Calculated properties

monoclinic As1 I1 Se1 [C2] by r2SCAN+rVV10 -> density 5.18 g/cm³, energy above competing phases -19 meV/atom, cohesive energy 2.59 eV/atom
cubic Cr1 Li1 O2 [Fd-3m] by PBE+U -> density 4.19 g/cm³
cubic O6 Os1 Sc1 Sr2 [Fm-3m] by r2SCAN meta-GGA -> density 6.55 g/cm³, cohesive energy 6.06 eV/atom
hexagonal Cr1 F3 Rb1 [P-62m] by r2SCAN+U -> density 3.60 g/cm³
rhombohedral F15 Tc2 V3 [R32] by r2SCAN+U -> density 3.44 g/cm³, energy above competing phases 28 meV/atom, states at Fermi level 0.19 per eV per atom
Mg2RuB2 [P4/mbm] by r2SCAN meta-GGA -> density 4.85 g/cm³, cohesive energy 4.39 eV/atom, states at Fermi level 0.48 per eV per atom
monoclinic Ag1 I2 O6 [P21/c] by r2SCAN+rVV10 -> density 4.84 g/cm³, energy above competing phases 79 meV/atom, cohesive energy 2.82 eV/atom
CrMoF6 [R-3] by r2SCAN+U -> density 4.23 g/cm³
SrAuP [P63/mmc] by r2SCAN meta-GGA -> density 7.55 g/cm³, energy above competing phases -106 meV/atom, cohesive energy 3.92 eV/atom, states at Fermi level 0.04 per eV per atom
tetragonal C1 Mn2 U1 [P4/nmm] by r2SCAN+rVV10 -> density 9.72 g/cm³, energy above competing phases 203 meV/atom, cohesive energy 5.12 eV/atom, states at Fermi level 0.67 per eV per atom
monoclinic Be2 Ca1 F6 [C2/c] by DFT (PBE) -> density 2.31 g/cm³, energy above competing phases 35 meV/atom, cohesive energy 5.27 eV/atom
HfSn2O6 [P42/mnm] by r2SCAN meta-GGA -> density 7.69 g/cm³, energy above competing phases 34 meV/atom, cohesive energy 5.80 eV/atom
LiYScCu2 [P42/mnm], no spin by r2SCAN meta-GGA -> density 4.58 g/cm³, cohesive energy 3.62 eV/atom, states at Fermi level 0.81 per eV per atom
monoclinic Mo1 Na1 O4 Ti1 [P2/m] by r2SCAN+U -> density 4.24 g/cm³, energy above competing phases 35 meV/atom
cubic VC by r2SCAN+rVV10 -> density 5.90 g/cm³, energy above competing phases 61 meV/atom, cohesive energy 6.89 eV/atom, states at Fermi level 0.53 per eV per atom [experiment: density 5.8 g/cm³ (given as specific gravity), cohesive energy 7.315 eV per atom (NaCl type)]
tetragonal Ba5 O1 Pb3 [I4/mcm] by DFT (PBE) -> density 6.07 g/cm³, energy above competing phases 42 meV/atom, cohesive energy 3.37 eV/atom, states at Fermi level 1.19 per eV per atom
tetragonal Hg2 Na3 [P42/mnm] by DFT (PBE) -> density 5.49 g/cm³, energy above competing phases 41 meV/atom, cohesive energy 0.90 eV/atom, states at Fermi level 0.51 per eV per atom [experiment: density 5.66 g/cm³ (Hg2 Na3 type, X-ray density from lattice parameters)]
hexagonal Al1 Fe3 Sc2 [P63/mmc] by r2SCAN meta-GGA -> density 5.15 g/cm³, energy above competing phases 10 meV/atom, cohesive energy 4.53 eV/atom, states at Fermi level 0.67 per eV per atom
tetragonal Al4 Cu1 Mn3 [I4/mmm] by r2SCAN meta-GGA -> density 5.15 g/cm³, energy above competing phases 24 meV/atom, cohesive energy 3.77 eV/atom, states at Fermi level 0.42 per eV per atom
monoclinic La2 Mn1 O6 V1 [C2/m] by r2SCAN+rVV10 -> density 6.55 g/cm³, energy above competing phases 32 meV/atom, cohesive energy 6.58 eV/atom
Heusler TmAu2In [Fm-3m] by DFT (PBE) -> density 13.42 g/cm³, energy above competing phases -10 meV/atom, states at Fermi level 0.43 per eV per atom
tetragonal K1 Mn1 Sb2 Zn1 [I-4m2] by r2SCAN meta-GGA -> density 4.77 g/cm³, energy above competing phases 26 meV/atom, cohesive energy 2.51 eV/atom, states at Fermi level 0.22 per eV per atom
tetragonal Na1 P1 Pt2 [P4/nmm] by r2SCAN meta-GGA -> density 9.56 g/cm³, cohesive energy 4.43 eV/atom, states at Fermi level 0.46 per eV per atom
AgNbO3 [I4/mcm] by r2SCAN meta-GGA -> density 6.79 g/cm³, energy above competing phases 29 meV/atom, cohesive energy 5.63 eV/atom [experiment: AgNbO3 (phase not stated): density 6.8 g/cm³ (theoretical (X-ray) density)]